First-principles data

formula, case, functional, remark, result
amorphous HfO2 with 6.7 OH per nm², "reaction C3H7Cl2OSi* + H* → C3H8Cl2OSi at a full inhibitor layer of trichloro(propyl)silane (bound by Si(nPr)Cl3 + H* → SiC3H7Cl2* + HCl; 2.5 per nm²), 1.19 nm² cell", HSE06-D3(BJ)//r2SCAN+rVV10, r2SCAN+rVV10 missed its lab check on layers' densities and losses; one patch of a glass that a learned potential made, activation barrier 1.14 eV; reaction energy (to the adsorbed products) 1.09 eV; reaction energy (to the separated products) 2.68 eV; desorption energy of the gaseous product 1.59 eV
amorphous SiO2 surface bearing 4.1 OH groups per nm², "reaction Hacac → acac* + H* (by O-H scission, opening one of the surface's Si-O bonds; Hacac = acetylacetone (enol)), surface cell area 1.45 nm²", HSE06-D3(BJ)//r2SCAN+rVV10, r2SCAN+rVV10 missed its lab check on barriers; one patch of a glass that a learned potential made; the slab has a lower form, activation barrier (from the adsorbed state) 1.43 eV; transition-state energy (relative to the separated reactants) 0.25 eV
amorphous TiO2 surface bearing 4.1 OH groups per nm², "reaction O-H* + SiMe2(NMe2)2 → O-SiMe2(NMe2)* + HNMe2 (SiMe2(NMe2)2 = bis(dimethylamino)dimethylsilane), surface cell area 1.46 nm²", optB88-vdW//r2SCAN+rVV10, r2SCAN+rVV10 missed its lab check on barriers; one patch of a glass that a learned potential made; the saddle may be that of another motion, activation barrier (from the adsorbed state) 0.30 eV; transition-state energy (relative to the separated reactants) -1.11 eV
H-Si(111) surface, "reaction Si3H8(g) + H* → Si2H5* + SiH4(g) (exchange with a surface group; the molecule's Si atom gives one of its own H atoms to the leaving group, and takes the surface's) at a surface Si atom, cell area 1.15 nm²", RPBE//r2SCAN+rVV10, not checked against measurements; the saddle covers only part of the step, "activation barrier (from the adsorbed state) 1.89 eV; transition-state energy (relative to the separated reactants) 2.05 eV; reverse barrier (from the adsorbed products) 1.90 eV; overall barrier (largest rise from any state to a later one, desorption included) 2.05 eV"
otherwise H-covered Si(110), "reaction SiH3* → SiH* + H2(g) (elimination from an adsorbed fragment; the group's H leaves with one of its own H atoms) at two bonded surface atoms (Ge-SiH3 and Ge-H), 1.25 nm² cell", RPBE//r2SCAN+rVV10, not checked against measurements, activation barrier 2.05 eV; reverse barrier (from the adsorbed products) 0.26 eV
bare Ir(111), "reaction MoF6 → MoF5* + F* (dissociative adsorption), 1.02 nm² cell", rev-vdW-DF2//r2SCAN+rVV10, r2SCAN+rVV10 missed its lab check on barriers; a lower path may exist; other bonds change too, activation barrier (from the adsorbed state) 0.40 eV; transition-state energy (relative to the separated reactants) -0.05 eV; reverse barrier 0.10 eV; overall barrier (largest rise from any state to a later one) 0.40 eV
"fluorinated α-Al2O3(0001), with 10.2 F per nm²", "ligand transfer F* + AlCl(CH3)2 → Cl* + AlF(CH3)2, which hands Cl to a top Al atom (originally bonded to 2 O and 2 F), 1.37 nm² cell", RPBE//r2SCAN+rVV10, r2SCAN+rVV10 missed its lab check on barriers; a higher saddle may lie on the way; a lower path may exist; the starting site has a lower form, "activation barrier (from the adsorbed state) 0.22 eV; transition-state energy (relative to the separated reactants) -0.54 eV; reverse barrier (from the adsorbed products) 0.24 eV; overall barrier (largest rise from any state to a later one, desorption included) 0.82 eV"
β-phase Si3N4 (0001) surface functionalized with NH2 at 6.0 groups/nm² and NH at 6.0 groups/nm², "etch step (*N)2(*NH)SiF + H2S(g) → (*N)2SiF(SH)···*NH2 (H2S adding across the Si-N back bond (to *NH)), cell area 1.50 nm²", HSE06-D3(BJ)//r2SCAN+rVV10 with a CCSD(T) cluster correction, r2SCAN+rVV10 missed its lab check on barriers, activation barrier (from the adsorbed state) 1.51 eV; transition-state energy (relative to the separated reactants) 1.20 eV; reverse barrier (from an intermediate) 0.78 eV; overall barrier (largest rise from any state to a later one) 1.51 eV
otherwise H-terminated 4H-SiC(000-1) with bilayer steps, "reaction C3H8(g) → CH(CH3)2* + H* (dissociative adsorption; CH(CH3)2 goes to the Si atom and H to the C atom) at an atom of a step's edge and the lower terrace's nearest (bare Si and bare C), 2.62 nm² supercell", RPBE//r2SCAN+rVV10, r2SCAN+rVV10 missed its lab check on barriers, activation barrier (from the adsorbed state) 1.07 eV; transition-state energy (relative to the separated reactants) 1.25 eV; reverse barrier 2.83 eV; overall barrier (largest rise from any state to a later one) 1.25 eV
wurtzite CoO(0001) with 5.7 bridging OH per nm² (a model of cobalt's native oxide), "reaction Ru(dmbd)(CO)3 → Ru(dmbd)(CO)2* + CO (Ru(dmbd)(CO)3 = tricarbonyl(2,3-dimethylbutadiene)ruthenium), 1.40 nm² cell", r2SCAN+rVV10, this method missed its lab check on barriers; a lower path may exist, activation barrier (from the adsorbed state) 1.25 eV; transition-state energy (relative to the separated reactants) 0.46 eV
Mo(110) with a (2×1) array of threefold-coordinated O adatoms at a coverage of 0.5 ML, "reaction aniline → C6H6N* + H* (by C-H scission, on the surface's metal atoms), surface cell area 1.12 nm²", optB88-vdW//r2SCAN+rVV10, r2SCAN+rVV10 missed its lab check on barriers, activation barrier (from the adsorbed state) 1.29 eV; transition-state energy (relative to the separated reactants) -0.06 eV
bare Co(0001), "reaction Ti(NMe2)4 → Ti(NMe2)3* + NMe2* (Ti(NMe2)4 = tetrakis(dimethylamido)titanium), 0.84 nm² cell", r2SCAN+rVV10, this method missed its lab check on barriers; crowded by its periodic images; the saddle may be that of another motion, activation barrier (from the adsorbed state) 0.55 eV; transition-state energy (relative to the separated reactants) -1.70 eV
clean Cu(111), "reaction C2H3O2* + H2 → AcOH + H* at a full inhibitor layer of acetic acid (bound by AcOH → C2H3O2* + ½ H2; 6.7 per nm²), surface cell area 1.48 nm²", RPBE//r2SCAN+rVV10, r2SCAN+rVV10 missed its lab check on layers' densities and losses; a higher saddle may lie on the way; other bonds change too, activation barrier (from the adsorbed state) 0.79 eV; transition-state energy (relative to the separated reactants) 1.07 eV
"H-terminated Si(001)-(2×1) apart from the reaction site, with one subsurface Ga atom directly below the reaction site", "reaction Ge2H6(g) → GeH3* + GeH3* (dissociative adsorption) at the two atoms of one dimer (bare Si and bare Si), 2.36 nm² supercell", r2SCAN+rVV10, this method missed its lab check on barriers, activation barrier (from the adsorbed state) 0.52 eV; transition-state energy (relative to the separated reactants) 0.06 eV; overall barrier (largest rise from any state to a later one) 0.52 eV
OH-covered wurtzite ZnO(0001) with 5.6 bridging OH groups per nm², "reaction O-H* + WF6 → O-WF5* + HF (first ligand exchange), 1.08 nm² supercell", r2SCAN+rVV10, this method missed its lab check on barriers; a higher saddle may lie on the way; a more strongly bound state lies off this path; other bonds change too; the polar slab has an unscreened field, activation barrier (from the adsorbed state) 1.59 eV
bare TiN(100), "reaction WCl5 → WCl4* + Cl* at a full inhibitor layer of acetic acid (bound by AcOH → C2H3O2* + ½ H2; 5.6 per nm²), 1.78 nm² cell", optB88-vdW//r2SCAN+rVV10, "not checked against measurements; a higher saddle may lie on the way; the adsorbed precursor is ionized, so this holds only at about one per cell", activation barrier (from the adsorbed state) 2.91 eV